1. bare Ir(111) surface, surface Ir atom (bonded to 9 Ir, and to Sn of the adsorbate; 0.1 Å above the adsorbate-free surface's top heavy atom) beside reacted SnCl4 (split into Cl3Sn (on Ir) and Cl (on Ir)), 0.98 nm⁻² coverage: r²SCAN ΔSCF on r²SCAN+rVV10 geometries (remark: its lab check passed, but had no case like this; other products may be lower) Ir 4f7/2 core-level binding energy relative to EF (calibrated against one experimental peak) 60.29 eV, Ir 4f7/2 CLS relative to the substrate component -0.51 eV, initial-state Ir 4f7/2 chemical shift referenced to the substrate signal -0.63 eV, core-hole screening contribution to the Ir 4f7/2 BE shift relative to the substrate signal 0.12 eV